formula & symmetry & functional & result \\
\hline
Al₄Ga₃Sr & P4/mmm, No. 123 & r2SCAN & shear modulus 44.0 GPa; Young's modulus 108 GPa; Poisson ratio 0.22; density 4.17 g/cm³; hydrostatic bulk modulus 64.3 GPa; universal anisotropy index 0.18 \\
CsLaTe₂ & R3̄m, No. 166 & r²SCAN+rVV10 shifted to the HSE06 gap & theoretical onset above band gap 0.52 eV; onset of direct absorption at 10 per μm 2.83 eV; direct absorption at 589 nm 0.00 per μm; efficiency of an ideal solar cell 0.5 μm thick by direct absorption 6.3 % \\
C18H12ClN2O2Rh & P-1 & r²SCAN+rVV10 & energy above hull 297 meV/atom; cohesive energy 5.31 eV/atom; density 1.76 g/cm³ \\
Zn6Sb & P4/mmm & r2SCAN & width of hyperbolic range 0.00 eV; mean interband ε2 from 800 to 2500 nm 53 \\